First-principles data

Calculations on MnPd$_5$In$_4$ intermetallic (P4/mmm) with r2SCAN yield an ω$_p$ of 6.54 eV, a root-mean-square Fermi velocity of 8.89 ×10⁵ m/s, an electrical resistivity times electron MFP of 10.7 ×10⁻¹⁶ Ω m², a minimum plasma frequency of 5.91 eV, a plasma frequency along the direction where it is highest of 6.83 eV and a resistivity–mean free path product along the best axis of 9.66 ×10⁻¹⁶ Ω m².